First-principles data

compound & case & theory & remark & log10 of the uptake rate ratio of Cu(111) to SiO₂ at 150 °C \\
\hline
bare Cu(111) versus amorphous SiO2 with 4.1 OH per nm² & initial uptake of tetrakis(dimethylamido)hafnium after the inhibitor pivalic acid (100 Pa; a full layer wherever it stays), precursor at 10 Pa & transition-state theory on rev-vdW-DF2//r²SCAN+rVV10 (no better than guessing on published processes) & this method missed its lab check on sticking probabilities; first steps on ideal surfaces, not a film's selectivity; one patch of a glass that a learned potential made; the slab has a lower form; this approach missed its lab check on selectivity; uptake on Cu(111) is rough; uptake on SiO2 may be too high & -12.7 \\